{"formula": "YAuCuIn", "sg": "No. 216", "case": "(110)-oriented surface, 9.5 Å thin film", "xc": "rMS-RPBEl", "electronic density of states near the Fermi level (within about 0.2 eV) [states/eV per atom]": 0.567}
{"formula": "SrAl2H2", "case": "film with its surfaces parallel to the (11-20) planes, approximately 14 Å thick", "xc": "LDA", "electronic density of states near the Fermi level (within about 0.2 eV) [states/eV per atom]": 0.293}
{"formula": "LaAu2ZnGa2", "sg": "P-3m1", "case": "(11-20) surface, 8.8 Å film", "xc": "r2SCAN+D3(BJ)-ATM", "electronic density of states near the Fermi level (within about 0.2 eV) [states/eV per atom]": 0.596}
{"formula": "IrCo2Cu2Al5", "sg": "No. 12", "xc": "PBEsol", "electronic density of states near the Fermi level (within about 0.2 eV) [states/eV per atom]": 0.461, "G_Hill [GPa]": 80.34, "Young's modulus (Voigt–Reuss–Hill average) [GPa]": 206.5, "νH": 0.285, "vL (polycrystal) [km/s]": 6.130, "transverse acoustic velocity vT in polycrystalline form [km/s]": 3.361}